Simulation summary

r²SCAN run on K2HfF4BrCl (Cm) (remark: doubtful: the cell and its end members may not have kept one structure) finished: mixing enthalpy with respect to C2/m K2HfF4Cl2 and C2/m K2HfF4Br2 = 1.434 meV/atom